Simulation summary

- amorphous InGaZnO4, Ga atom (with a share of the trapped electrons; neighbours O at 1.93, 1.94 and 2.05 Å; nearest metal Zn at 2.70 Å; 1.95 Å from the defect) at an O vacancy holding one H (charge -1; as H on metal; the missing O was bonded to 1 In, 2 Ga and 1 Zn; nearest metals Ga at 2.0 Å, Zn at 2.0 Å, Ga at 2.2 Å, In at 2.4 Å and Zn at 3.3 Å): HSE06 ΔSCF on r2SCAN geometries (remark: not checked against measurements; a learned potential made the glass; it may ionize in a larger cell; metals trap two of the electrons, and in HSE06 such forms are almost never as stable as charge +1; without the cell's charged background, about 0.2 eV higher per unit of positive charge) core-level Ga 2p binding-energy shift (relative to its element's mean in the defect-free film) -0.72 eV
- β-Ga2O3 [C2/m], N on O's site next to a vacancy of O, charge -1, on the O site with 3 Ga at 1.84 to 1.94 Å and the O site with 4 Ga at 1.87 to 2.07 Å, atom: Ga with 4 O at 1.92 to 2.12 Å and 1 N at 1.94 Å, 1.9 Å from the defect: PBEsol ΔSCF on r2SCAN geometries (remark: such values missed their lab check, which had only other elements) core-level Ga 2p binding-energy shift (relative to the same site in the perfect crystal) -0.46 eV, core-level Ga 2p binding-energy shift (relative to the mean over Ga's sites in the perfect crystal) -0.53 eV
- amorphous InGaZnO_x (In/Ga/Zn molar ratio 2/2/1), Ga atom (neighbours O at 1.79, 1.87, 1.88 and 2.00 Å; nearest metal Ga at 2.84 Å; 3.25 Å from the defect) at interstitial H (charge +1; as a hydroxyl; nearest metals Ga at 2.3 Å, Zn at 2.5 Å, Zn at 2.9 Å, In at 3.0 Å and In at 3.1 Å): r2SCAN ΔSCF (remark: not checked against measurements; a learned potential made the glass; without the cell's charged background, about 0.2 eV higher per unit of positive charge) core-level Ga 2p binding-energy shift (relative to its element's mean in the defect-free film) 0.18 eV
- hexagonal gallium nitride, vacancy-H pair (V_N–Hᵢ), charge 0, atom: Ga with 1 H at 1.67 Å and 3 N at 1.92 to 1.93 Å, 1.7 Å from the defect: PBEsol ΔSCF on r2SCAN geometries (remark: such values missed their lab check, which had only other elements) core-level Ga 2p binding-energy shift (relative to the perfect crystal) 0.28 eV